First-principles data

bare MgO(100) surface, surface Mg atom (bonded to 5 O, and to N of the adsorbate; level with the adsorbate-free surface's top heavy atom) beside intact adsorbed aniline, adsorbate coverage of 0.71 per nm² by r²SCAN on r²SCAN+rVV10 geometries -> Bader atomic charge q(Mg) in the electronic ground state 1.68 e, Bader charge on Mg in the core-hole state, including the charge of the hole 2.27 e
O-covered RuAl(110) at a coverage of 8.0 O atoms/nm², starting from the clean surface, reaction 1/2 O2(g) → O(surface), cell area 1.00 nm² by RPBE//r²SCAN+rVV10 (remark: r2SCAN+rVV10 missed its lab check; a rebuilt layer, which a real surface needn't reach; r2SCAN+rVV10's magnetism here may be an artefact) -> mean differential reaction energy over the range from zero to this coverage -3.13 eV, coverage-averaged reaction energy, 4.0 nm⁻² → this coverage -3.64 eV